[r²SCAN] amorphous Ga-Zn-O with Ga:Zn = 5:1, Ga atom (with a share of the trapped electrons; neighbours O at 1.90, 1.93 and 2.04 Å; nearest metal Ga at 2.51 Å; 2.11 Å from the defect) at an O vacancy holding one H (charge -1; as H on metal; the missing O was bonded to 3 Ga; nearest metals Ga at 1.6 Å, Ga at 2.1 Å, Ga at 2.2 Å, Zn at 3.2 Å and Ga at 3.6 Å) (remark: not checked against measurements; a learned potential made the glass; metals trap two of the electrons; without the cell's charged background, about 0.2 eV higher per unit of positive charge; with the core hole its sign may differ): initial-state contribution to the Ga 1s binding energy shift from the average over Ga atoms in the defect-free film = 0.24 eV, Ga 1s BE shift (initial state only, same atom, defective minus pristine) = 0.20 eV
[r²SCAN] amorphous In-Ga-O with In:Ga = 1:5, Ga atom (bonded to 5 O; 3.71 Å from the defect) at an O vacancy holding two H (charge 0; as two H on metals; the missing O was bonded to 1 In and 2 Ga; nearest metals Ga at 2.0 Å, In at 2.0 Å, Ga at 2.4 Å, Ga at 3.0 Å and Ga at 3.2 Å) (remark: not checked against measurements; a learned potential made the glass; with the core hole its sign may differ): initial-state contribution to the Ga 1s binding energy shift from the average over Ga atoms in the defect-free film = 0.09 eV, Ga 1s BE shift (initial state only, same atom, defective minus pristine) = -0.15 eV
[r²SCAN] amorphous In-Ga-Zn-O (In:Ga:Zn = 1:4:1), Ga atom (bonded to 4 O; 3.56 Å from the defect) at an O vacancy with one H 2.5 Å away (charge +1; as H on metal; the missing O was bonded to 3 Ga; the metals nearest to the vacant site are Ga at 1.8 Å, Ga at 2.2 Å, Ga at 2.3 Å, Zn at 2.8 Å and Ga at 3.1 Å) (remark: not checked against measurements; a learned potential made the glass; without the cell's charged background, about 0.2 eV higher per unit of positive charge; with the core hole its sign may differ): initial-state contribution to the Ga 1s binding energy shift from the average over Ga atoms in the defect-free film = -0.09 eV, Ga 1s BE shift (initial state only, same atom, defective minus pristine) = -0.32 eV
[r²SCAN] amorphous Ga2O3, Ga atom (neighbours O at 1.87, 1.93, 1.93, 1.95 and 1.97 Å; nearest metal Ga at 2.86 Å), defect-free, quenched sample 8 (remark: not checked against measurements; a learned potential made the glass): initial-state contribution to the Ga 1s binding energy shift from the average over Ga atoms in the defect-free film = -0.11 eV
[r²SCAN] amorphous In-Ga-Zn oxide (In:Ga:Zn = 1:3:2), Ga atom (bonded to 4 O; to 5 O without the defect; 1.99 Å from the defect) at an O vacancy (charge +2; the missing O was bonded to 1 In, 1 Ga and 2 Zn; nearest metals Ga at 2.0 Å, Zn at 2.1 Å, Zn at 2.5 Å, In at 2.7 Å and Ga at 3.5 Å) (remark: not checked against measurements; a learned potential made the glass; includes a lasting rearrangement of the glass; without the cell's charged background, about 0.2 eV higher per unit of positive charge; with the core hole its sign may differ): initial-state contribution to the Ga 1s binding energy shift from the average over Ga atoms in the defect-free film = 0.23 eV, Ga 1s BE shift (initial state only, same atom, defective minus pristine) = 0.81 eV
[r²SCAN] amorphous Ga-Zn-O with Ga:Zn = 2:1, Ga atom (bonded to 4 O; 3.48 Å from the defect) at an O vacancy holding one H (charge +1; as H on metal; the missing O was bonded to 2 Ga and 1 Zn; nearest metals Ga at 1.7 Å, Zn at 3.0 Å, Ga at 3.0 Å, Ga at 3.2 Å and Ga at 3.5 Å) (remark: not checked against measurements; a learned potential made the glass; includes a lasting rearrangement of the glass; without the cell's charged background, about 0.2 eV higher per unit of positive charge; with the core hole its sign may differ): initial-state contribution to the Ga 1s binding energy shift from the average over Ga atoms in the defect-free film = -0.04 eV, Ga 1s BE shift (initial state only, same atom, defective minus pristine) = 0.07 eV
[r²SCAN] amorphous Ga-Zn-O with Ga:Zn = 1:5, Ga atom (bonded to 4 O; 2.46 Å from the defect) at interstitial H (charge +1; as a hydroxyl; nearest metals Zn at 2.4 Å, Ga at 2.5 Å, Zn at 2.6 Å, Ga at 2.6 Å and Zn at 2.8 Å) (remark: not checked against measurements; a learned potential made the glass; without the cell's charged background, about 0.2 eV higher per unit of positive charge; with the core hole its sign may differ): initial-state contribution to the Ga 1s binding energy shift from the average over Ga atoms in the defect-free film = 0.19 eV, Ga 1s BE shift (initial state only, same atom, defective minus pristine) = 0.48 eV
[r²SCAN] amorphous In-Ga-Zn oxide (In:Ga:Zn = 2:3:1), Ga atom (bonded to 4 O; 3.15 Å from the defect) at an O vacancy with one H 4.2 Å away (charge -1; as H on metal; the missing O was bonded to 2 In and 2 Ga; the metals nearest to the vacant site are In at 1.6 Å, Zn at 1.8 Å, Ga at 1.9 Å, Ga at 3.1 Å and Ga at 3.6 Å) (remark: not checked against measurements; a learned potential made the glass; it may ionize in a larger cell; metals trap two of the electrons, and in HSE06 such forms are almost never as stable as charge +1; without the cell's charged background, about 0.2 eV higher per unit of positive charge; with the core hole its sign may differ): initial-state contribution to the Ga 1s binding energy shift from the average over Ga atoms in the defect-free film = -0.10 eV, Ga 1s BE shift (initial state only, same atom, defective minus pristine) = 0.02 eV